Computed values

At the ωB97X-D3(BJ) level, gaseous NbF5(PH3) (name: pentafluoro(phosphine)niobium) shows a maximum bond angle θ(F-Nb-P) of 179 °.